Computed values

Formula & Symmetry & Case & Theory & Remark & Result \\
\hline
molybdenite (MoS2) & P63/mmc, #194 & Na replacing Mo, site fraction 1/18 & r²SCAN+D3(BJ) & doubtful: the moment doesn't fit the electron count, so bands are partly filled on this k-mesh & calculated gap between filled and empty levels 0.000 eV; calculated widest gap near the Fermi level 0.217 eV \\
ScPdAu4 intermetallic & - & slab cut parallel to the (010) plane, slab thickness of about 9 Å, indexed in the ordered cell, Au atoms nearest the surface replaced with Zn & DFT (PBEsol) & - & mean distance to the nearest neighbour 2.692 Å; height between the outermost atoms 6.991 Å; distance from a replaced site to the nearest atom of the rest of the film 2.650 Å \\
NiAgCu4 intermetallic & P-3m1, #164 & - & MACE-MPA-0 (machine-learned potential) & without LO-TO splitting & highest zone-center phonon frequency 249 cm-1 \\
Sc4SbTe3 & I4/mmm, #139 & - & HSE06 hybrid DFT & - & density of states within about 0.4 eV of the Fermi level 0.490 states/eV per atom \\
Mg2PN3 & Cmc21 & Ir substituting for Mg, 1 in 12 & r²SCAN+rVV10 & - & net spin moment of the cell 1 μB; largest spin moment on one atom 0.506 μB \\
AuSb2S2 & P21/m, #11 & 2D sheet, 2-layer stack & MS-B86bl & doubtful & work function 5.05 eV \\
Ca2AgGa5 & Cmcm & - & DFT (PBEsol) & - & lowest optical phonon at the zone centre (negative if imaginary) 48.30 cm⁻¹ \\
Ca3Ag2Zn2P4 (calcium silver zinc phosphide) & P-3m1, #164 & - & DFT-LDA & - & density of states within about 0.4 eV of the Fermi level 0.111 states/eV per atom \\